Calculated properties

| Formula | Symmetry | Case | Method | Result |
|---|---|---|---|---|
| Al<sub>3</sub>B<sub>3</sub>N<sub>3</sub>SbP<sub>2</sub> | #157 | - | GW (G₀W₀@HSE06) | theoretical band gap 1.78 eV |
| Fe<sub>5</sub>Co<sub>2</sub>Pt | #160 | +3% biaxial strain in the (0001) plane | hybrid DFT (HSE06) | magnetic moment 2.50 μB per atom |
| KBe<sub>4</sub>As<sub>3</sub> | #123 | - | DFT (r2SCAN) | elastic stiffness coefficient c<sub>33</sub> 76.53 GPa; elastic stiffness coefficient c<sub>44</sub> 22.17 GPa; ν<sub>VRH</sub> 0.232; isotropic aggregate V<sub>P</sub> 5.095 km/s; transverse acoustic velocity v<sub>T</sub> in polycrystalline form 3.010 km/s; elastic Debye temperature θ<sub>D</sub> 382.9 K |
| AlBiTe | #36 | on the lattice of AlBiSe | vdW-DF2 | density of states within about 0.2 eV of the Fermi energy 0.215 states/eV per atom |
| Hf<sub>2</sub>MoWO<sub>10</sub> | #6 | -0.5% biaxial strain in the (001) plane | DFT (r2SCAN) | average electron effective mass 1.00 m0 |
| Ba<sub>2</sub>NiO<sub>3</sub>F | #129 | - | DFT (r2SCAN) | elastic stiffness coefficient c<sub>13</sub> 59.77 GPa; elastic stiffness coefficient c<sub>33</sub> 132.8 GPa; elastic stiffness coefficient c<sub>44</sub> 33.06 GPa; largest on-site spin moment 0.972 Bohr magnetons; ν<sub>VRH</sub> 0.301; isotropic aggregate V<sub>P</sub> 4.932 km/s |
| Zn<sub>2</sub>CrSe<sub>4</sub> | #111 | - | DFT-LDA | magnetic moment 0.29 μB per atom |
| ordered Sn<sub>0.5</sub>Si<sub>0.375</sub>Ge<sub>0.125</sub> | #156 | -1.5% biaxial strain in the (0001) plane | mBJ | theoretical band gap 0.62 eV |